Calculated properties

Calculations on monolayer ZrS2 on a polar monolayer of α-In2Se3-type Al2Se3 (1×1 on 1×1 cells, the polar layer strained to fit, the polar layer's dipole away from ZrS2, which lies on its sixfold side) with optB86b-vdW (remark: not checked against measurements) yield an E_v(ZrS2) − E_v(polar layer) of -0.178 eV, a valence-band maximum (VBM) energy of ZrS2 aligned to the vacuum beneath the polar layer of -4.689 eV, a conduction band offset of ZrS2 relative to the polar layer of -0.555 eV and an E_CBM(ZrS2) − E_vac(below the polar layer) of -3.582 eV.